Simulation summary

Hf replacing Al neighboring a missing Al atom in sapphire (aluminum oxide) (charge 0, spin 1, about C1 symmetry, nucleus: Al with 6 O at 1.82 to 1.98 Å, 1.93 Å from the atom with the most spin, mean of 2 alike) was studied in HSE06 (remark: the isotropic part lacks core polarization), where its aluminum-27 A-tensor principal value closest to zero equals -10.6 MHz, its principal ²⁷Al hyperfine coupling of second-largest magnitude equals -12.5 MHz and its ²⁷Al principal hyperfine constant Aii (largest in magnitude) equals -12.6 MHz.